DFT results

- reactant complex of the gas-phase abstraction Ru(CH3)Cp(CO)2 + NH2 → Ru(CH2)Cp(CO)2 + NH3, in the doublet electronic state: PW6B95-D3(BJ)//ωB97X-D3(BJ) (remark: not checked against measurements) relative enthalpy ΔH at 298 K (isolated reactants taken as zero) -9.8 kJ/mol
- reactant complex (RC) for the ligand-exchange reaction AlH2F + BH3 → AlH3 + BH2F in the gas phase, S = 0: PW6B95-D3(BJ)//ωB97X-D3(BJ) (remark: not checked against measurements) relative enthalpy ΔH at 298 K (isolated reactants taken as zero) -169.0 kJ/mol
- product complex of the gas-phase ligand exchange RhF6 + SiH3N(CH3)2 → Rh(N(CH3)2)F5 + SiH3F, on the quartet potential energy surface: ωB97M-V//ωB97X-D3(BJ) (remark: not checked against measurements) relative enthalpy ΔH at 298 K (isolated reactants taken as zero) -380.3 kJ/mol
- product complex of the gas-phase protolysis RhCp(CO)2 + PH3 → Rh(PH2)(CO)2 + CpH, S = 0: PW6B95-D3(BJ)//ωB97X-D3(BJ) (remark: not checked against measurements) relative enthalpy ΔH at 298 K (isolated reactants taken as zero) 50.4 kJ/mol
- the product complex of the gas-phase ligand exchange MoOF4 + Al(C2H5)3 → MoO(C2H5)F3 + Al(C2H5)2F, singlet: ωB97M-V//ωB97X-D3(BJ) (remark: not checked against measurements) relative enthalpy ΔH at 298 K (isolated reactants taken as zero) -213.6 kJ/mol
- the reactant complex of the gas-phase abstraction Nb(N(CH3)2)5 + CH3 → Nb(CH3NCH2)(N(CH3)2)4 + CH4, doublet: r2SCAN-D4//ωB97X-D3(BJ) (remark: not checked against measurements) relative enthalpy ΔH at 298 K (isolated reactants taken as zero) -4.1 kJ/mol
- the reactant complex of the gas-phase protolysis Hf(OH)2I2 + H2O → Hf(OH)3I + HI, singlet: r2SCAN-D4//ωB97X-D3(BJ) (remark: not checked against measurements) relative enthalpy ΔH at 298 K (isolated reactants taken as zero) -66.1 kJ/mol
- product complex of the gas-phase ligand exchange SiH2(CH2CH3)(N(CH3)2) + Zn(C2H5)2 → SiH(CH2CH3)2(N(CH3)2) + ZnH(C2H5), S = 0: r2SCAN-D4//ωB97X-D3(BJ) (remark: not checked against measurements) relative enthalpy ΔH at 298 K (isolated reactants taken as zero) -72.1 kJ/mol
- product complex of the gas-phase protolysis Sn(N(CH3)2)4 + HI → Sn(N(CH3)2)3I + HN(CH3)2, S = 0: PBE0-D3(BJ)//ωB97X-D3(BJ) (remark: not checked against measurements) relative enthalpy ΔH at 298 K (isolated reactants taken as zero) -151.6 kJ/mol
- intermediate of the gas-phase oxidative addition TaHCp2 + N2H4 → TaH(NH2)2Cp2, on the triplet surface, with both reactant-side and product-side bonds: ωB97M-V//ωB97X-D3(BJ) (remark: not checked against measurements; strong spin-orbit coupling is left out) relative enthalpy ΔH at 298 K (isolated reactants taken as zero) 74.1 kJ/mol
- product complex for the gas-phase protonolysis reaction Mo(OH)F5 + H2O → Mo(OH)2F4 + HF, S = 0: ωB97M-V//ωB97X-D3(BJ) (remark: not checked against measurements) relative enthalpy ΔH at 298 K (isolated reactants taken as zero) -27.6 kJ/mol
- the reactant complex of the gas-phase abstraction Rh(EtCp)(chd) + OH → Rh(cyclo[CH2CHCHCHCHCH])(EtCp) + H2O, doublet; chd: 1,3-cyclohexadiene: PW6B95-D3(BJ)//ωB97X-D3(BJ) (remark: not checked against measurements) relative enthalpy ΔH at 298 K (isolated reactants taken as zero) -127.1 kJ/mol